First-principles data

crystal & symmetry & system & functional & remark & result \\
\hline
strontium orthovanadate & R$\bar{3}$m, No. 166 & free holes & HSE06 + SOC & - & thermoelectric power at 600 K and a carrier density of 1e+18 cm⁻³ 811 uV/K; thermoelectric power at 600 K and a carrier density of 1e+19 cm⁻³ 613 uV/K; thermoelectric power at 600 K and a carrier density of 1e+20 cm⁻³ 414 uV/K; thermoelectric power at 600 K and a carrier density of 1e+21 cm⁻³ 218 uV/K \\
stannic sulfide & R$\bar{3}$m, No. 166 & conduction-band electrons & r2SCAN + SOC & - & thermoelectric power at 600 K and a carrier density of 1e+18 cm⁻³ -630 uV/K; thermoelectric power at 600 K and a carrier density of 1e+19 cm⁻³ -432 uV/K; thermoelectric power at 600 K and a carrier density of 1e+20 cm⁻³ -236 uV/K; thermoelectric power at 600 K and a carrier density of 1e+21 cm⁻³ -69 uV/K \\
strontium zirconium trioxide & Imma, No. 74 & conduction-band electrons & r2SCAN + SOC & - & thermoelectric power at 600 K and a carrier density of 1e+18 cm⁻³ -578 uV/K; thermoelectric power at 600 K and a carrier density of 1e+19 cm⁻³ -381 uV/K; thermoelectric power at 600 K and a carrier density of 1e+20 cm⁻³ -199 uV/K; thermoelectric power at 600 K and a carrier density of 1e+21 cm⁻³ -99 uV/K \\
dicopper tin trisulfide & Cmc2$_{1}$, No. 36 & conduction-band electrons & r2SCAN + SOC & The undoped crystal's own electrons and holes change the coefficient by 10 μV/K or more up to 10¹⁸ per cm³ at 300 K, up to 10¹⁹ at 600 K and up to 10²⁰ at 900 K, and the second set's often at heavier doping and lower temperature too. Those values hang on the gap, and on giving electrons and holes the same relaxation time. r2SCAN usually makes a gap too narrow. HSE06 gives these bands a gap of 0.70 eV & thermoelectric power at 600 K and a carrier density of 1e+18 cm⁻³ -72 uV/K; thermoelectric power at 600 K and a carrier density of 1e+19 cm⁻³ -91 uV/K; thermoelectric power at 600 K and a carrier density of 1e+20 cm⁻³ -86 uV/K \\
potassium zinc orthophosphate & Pna2$_{1}$, No. 33 & free holes & r2SCAN + SOC & The holes are so heavy that they may hop rather than move in bands, which the calculation assumes & thermoelectric power at 600 K and a carrier density of 1e+18 cm⁻³ 850 uV/K; thermoelectric power at 600 K and a carrier density of 1e+19 cm⁻³ 651 uV/K; thermoelectric power at 600 K and a carrier density of 1e+20 cm⁻³ 453 uV/K; thermoelectric power at 600 K and a carrier density of 1e+21 cm⁻³ 256 uV/K \\
RbTmS$_{2}$ & R$\bar{3}$m, No. 166 & free holes & hybrid DFT (HSE06) & - & thermoelectric power at 600 K and a carrier density of 1e+18 cm⁻³ 652 uV/K; thermoelectric power at 600 K and a carrier density of 1e+19 cm⁻³ 454 uV/K; thermoelectric power at 600 K and a carrier density of 1e+20 cm⁻³ 259 uV/K; thermoelectric power at 600 K and a carrier density of 1e+21 cm⁻³ 91 uV/K \\
Rb$_{3}$IO$_{5}$ & Cmcm, No. 63 & free holes & HSE06 + SOC & The holes are so heavy that they may hop rather than move in bands, which the calculation assumes & thermoelectric power at 600 K and a carrier density of 1e+18 cm⁻³ 818 uV/K; thermoelectric power at 600 K and a carrier density of 1e+19 cm⁻³ 620 uV/K; thermoelectric power at 600 K and a carrier density of 1e+20 cm⁻³ 422 uV/K; thermoelectric power at 600 K and a carrier density of 1e+21 cm⁻³ 223 uV/K \\
Tl$_{2}$TiF$_{6}$ & P$\bar{3}$m1, No. 164 & free holes & HSE06 + SOC & - & thermoelectric power at 600 K and a carrier density of 1e+18 cm⁻³ 782 uV/K; thermoelectric power at 600 K and a carrier density of 1e+19 cm⁻³ 583 uV/K; thermoelectric power at 600 K and a carrier density of 1e+20 cm⁻³ 387 uV/K; thermoelectric power at 600 K and a carrier density of 1e+21 cm⁻³ 202 uV/K \\
AlSnSe & R$\bar{3}$m, No. 166 & free holes & r2SCAN + SOC & The undoped crystal's own electrons and holes change the coefficient by 10 μV/K or more up to 10²⁰ per cm³ at 300 K, up to 10²⁰ at 600 K and up to 10²¹ at 900 K, and the second set's often at heavier doping and lower temperature too. Those values, of which some even have their sign reversed, hang on the overlap, and on giving electrons and holes the same relaxation time. r2SCAN can close a real gap. HSE06 gives these bands no gap & thermoelectric power at 600 K and a carrier density of 1e+18 cm⁻³ -21 uV/K; thermoelectric power at 600 K and a carrier density of 1e+19 cm⁻³ -21 uV/K; thermoelectric power at 600 K and a carrier density of 1e+20 cm⁻³ -18 uV/K; thermoelectric power at 600 K and a carrier density of 1e+21 cm⁻³ 13 uV/K \\
3C-carborundum & - & conduction-band electrons & HSE06 + SOC & - & thermoelectric power at 600 K and a carrier density of 1e+18 cm⁻³ -529 uV/K; thermoelectric power at 600 K and a carrier density of 1e+19 cm⁻³ -333 uV/K; thermoelectric power at 600 K and a carrier density of 1e+20 cm⁻³ -151 uV/K \\
SbO(AsO$_{4}$) & P2$_{1}$2$_{1}$2$_{1}$, No. 19 & conduction-band electrons & r2SCAN + SOC & - & thermoelectric power at 600 K and a carrier density of 1e+18 cm⁻³ -474 uV/K; thermoelectric power at 600 K and a carrier density of 1e+19 cm⁻³ -279 uV/K; thermoelectric power at 600 K and a carrier density of 1e+20 cm⁻³ -110 uV/K \\
Sc4C3 & I-43d & holes & r2SCAN + SOC & The undoped crystal's own electrons and holes change the coefficient by 10 μV/K or more up to 10¹⁸ per cm³ at 600 K and up to 10¹⁹ at 900 K, and the second set's often at heavier doping and lower temperature too. Those values hang on the gap, and on giving electrons and holes the same relaxation time. r2SCAN usually makes a gap too narrow. HSE06 gives these bands a gap of 1.01 eV & thermoelectric power at 600 K and a carrier density of 1e+18 cm⁻³ 476 uV/K; thermoelectric power at 600 K and a carrier density of 1e+19 cm⁻³ 302 uV/K; thermoelectric power at 600 K and a carrier density of 1e+20 cm⁻³ 131 uV/K; thermoelectric power at 600 K and a carrier density of 1e+21 cm⁻³ 41 uV/K \\
Y4Hf3O12 & P-1 & holes & HSE06 + SOC & The holes are so heavy that they may hop rather than move in bands, which the calculation assumes & thermoelectric power at 600 K and a carrier density of 1e+18 cm⁻³ 813 uV/K; thermoelectric power at 600 K and a carrier density of 1e+19 cm⁻³ 614 uV/K; thermoelectric power at 600 K and a carrier density of 1e+20 cm⁻³ 416 uV/K; thermoelectric power at 600 K and a carrier density of 1e+21 cm⁻³ 220 uV/K \\
KNaGeO3 & Pna21 & electrons & HSE06 + SOC & - & thermoelectric power at 600 K and a carrier density of 1e+18 cm⁻³ -476 uV/K; thermoelectric power at 600 K and a carrier density of 1e+19 cm⁻³ -281 uV/K; thermoelectric power at 600 K and a carrier density of 1e+20 cm⁻³ -112 uV/K \\
Zn$_{4}$BeS$_{5}$ & I$\bar{4}$m2, No. 119 & conduction-band electrons & HSE06 + SOC & - & thermoelectric power at 600 K and a carrier density of 1e+18 cm⁻³ -401 uV/K; thermoelectric power at 600 K and a carrier density of 1e+19 cm⁻³ -212 uV/K; thermoelectric power at 600 K and a carrier density of 1e+20 cm⁻³ -81 uV/K \\
K$_{2}$CuP & Cmcm, No. 63 & free holes & HSE06 + SOC & - & thermoelectric power at 600 K and a carrier density of 1e+18 cm⁻³ 728 uV/K; thermoelectric power at 600 K and a carrier density of 1e+19 cm⁻³ 530 uV/K; thermoelectric power at 600 K and a carrier density of 1e+20 cm⁻³ 336 uV/K; thermoelectric power at 600 K and a carrier density of 1e+21 cm⁻³ 163 uV/K \\